Simulation summary

Mn3AlC (Pm-3m), double counting: fixed, bands: r2scan, kelvin: 600 by r²SCAN+DMFT at 600 K with a fixed double counting, paramagnetic → paramagnetic DMFT band gap 0.0 eV, maximum DMFT instantaneous local moment √⟨m_z²⟩ 2.48 Bohr magnetons
RuV$_{2}$O$_{5}$ (R-3m, no. 166) by r²SCAN+U → net spin moment 0.00 Bohr magnetons per atom